Ca3AsP (space group R-3, No. 148), start: r²SCAN by GW (G0W0@r2SCAN) → calculated electronic band gap 2.39 eV